Li2MgCrF6 [P1] by HSE06 -> magnitude of the largest Cr magnetic moment within atomic spheres 3.13 μB
LiWBr6 [C2/m] by HSE06 -> magnitude of the largest W magnetic moment within atomic spheres 0.68 μB
Tl3Mn2SnCl9 [P-3m1] by HSE06 -> magnitude of the largest Mn magnetic moment within atomic spheres 4.42 μB
MnTiTeO6 [P-31c] by HSE06 -> magnitude of the largest Mn magnetic moment within atomic spheres 4.36 μB
NaCoF6 [R-3m] by HSE06 -> magnitude of the largest Co magnetic moment within atomic spheres 1.65 μB
Ag2VF6 [P42/mnm] by HSE06 -> magnitude of the largest V magnetic moment within atomic spheres 0.78 μB
TlBa2F8 [Imm2] by HSE06 -> magnitude of the largest F magnetic moment within atomic spheres 0.37 μB
Cs2SrNiF6 [Fm-3m] by HSE06 -> magnitude of the largest Ni magnetic moment within atomic spheres 1.77 μB
RhRuO4 [Cmmm] by HSE06 -> magnitude of the largest Ru magnetic moment within atomic spheres 0.54 μB
SrTaS3 [Pnma] by HSE06 -> magnitude of the largest Ta magnetic moment within atomic spheres 0.23 μB
V3SeCl7 [Cm] by HSE06 -> magnitude of the largest V magnetic moment within atomic spheres 1.75 μB
Zn7Mo6O24 [P-1] by HSE06 -> magnitude of the largest Mo magnetic moment within atomic spheres 0.42 μB
SrCuVO4(OH) [P212121] by HSE06 -> magnitude of the largest Cu magnetic moment within atomic spheres 0.76 μB
LiCdZnF6 [P42nm] by HSE06 -> magnitude of the largest Zn magnetic moment within atomic spheres 0.21 μB, magnitude of the largest F magnetic moment within atomic spheres 0.18 μB
Li4Mn3Fe3Sb2O16 [P1] by HSE06 -> magnitude of the largest Fe magnetic moment within atomic spheres 4.01 μB, magnitude of the largest Mn magnetic moment within atomic spheres 3.32 μB, magnitude of the largest O magnetic moment within atomic spheres 0.22 μB
SrGeRuO5 [C2/c] by HSE06 -> magnitude of the largest Ru magnetic moment within atomic spheres 0.97 μB